ZrGa2Al3 [P-4m2] was studied in r2SCAN, where its softest optical mode frequency at q = 0 (negative if unstable) equals 93.50 cm^-1.
YHTeSe [Pm] was studied in r2SCAN+D3(BJ), where its E_form equals -1.15 eV atom⁻¹.
Sr2K2NiO2Se2 [I4/mmm] was studied in HSE06, where its V/N equals 21.3 Å^3/atom.
Co4Ni4AsP3 [I4mm] (at 2.5 GPa) was studied in r2SCAN, where its calculated bandgap equals 0.00 eV.
CsTlCu2Br3Cl [P1] (+2.4% biaxial strain in the (001) plane, other dimensions held) was studied in TASK, where its calculated minimum direct band gap equals 3.670 eV.
Within HSE06, Nb3Mo3Al2 [R32] is found to have a V/N of 16.0 Å^3/atom.
Within r2SCAN, Al5P2AsSb2 [R3m] is found to have a hole effective mass m_h* harmonically averaged over directions of 0.297 m0.
Ca2Zn4SiGe3 [Amm2] was studied in r2SCAN (remark: doubtful: the cell and its end members may not have kept one structure), where its alloy formation enthalpy from the I4/mmm parent compounds CaZn2Si2 and CaZn2Ge2 equals 1.155 meV per atom.
LaPdGa2Si [Imm2] was studied in PBEsol, where its Θ_D (elastic) equals 320.0 K.
Within PET-MAD-S 1.6 (machine-learned potential), Ta4NbW [C2/m] is found to have a V/N of 17.7 Å^3/atom.
Within PET-OMat-S (machine-learned potential), Cs2ThIBr5 [Cm] is found to have a V/N of 44.3 Å^3/atom.
Sr3SbBr3 [Pm-3m] was studied in HSE06 (remark: without LO-TO splitting), where its highest phonon wavenumber at q = 0 (without LO–TO splitting) equals 159 cm^-1.